Calculated properties

| Formula | Space group | Case | Functional | Remark | Result |
|---|---|---|---|---|---|
| hexagonal NiPtY(10-10) surface | P-62m | 5.9 Å thick layer | r2SCAN | - | work function 3.43 eV |
| monoclinic S4Se2TiZr2 | Cm | atomically thin sheet, 1 ML | HSE06+D3(BJ) | - | computed band gap 1.24 eV |
| monoclinic Ge2SSe7Sn2 | Pm | neutral Se-on-Sn antisite defect (SeSn) (next to 1 S and 5 Se), 24 atoms/cell | r²SCAN+D3(BJ) | - | mean outward shift of the defect site's first shell of neighbours -0.013 Å; largest shift of a host atom 0.061 Å |
| tetragonal AlMoTaTi(110) surface | P4mm | 6.9 Å thick layer | r2SCAN | - | density of states within about 0.2 eV of the Fermi level 0.888 states/eV per atom |
| monoclinic PtY2Zn5 | P2_1/m | neutral Zn-on-Pt antisite defect (ZnPt), 32-atom supercell, elemental reference states | r²SCAN+D3(BJ)-ATM+SOC | doubtful: it includes the strain energy of another functional's geometry | defect formation energy 1.39 eV |
| cubic ordered CdSe0.75S0.25 | P-43m | - | PET-MAD-S 1.6+D3(BJ) (machine-learned potential) | - | volume 27.5 Å³ per atom |
| tetragonal MgScZr | P4/nmm | - | HSE06 | - | computed band gap 0.00 eV |
| rhombohedral Hf3N8TaTi4 | R-3m | neutral Ti-on-Hf antisite defect (TiHf), 32-atom supercell, elemental reference states | HSE06 | doubtful: it includes the strain energy of another functional's geometry | defect formation energy -0.16 eV |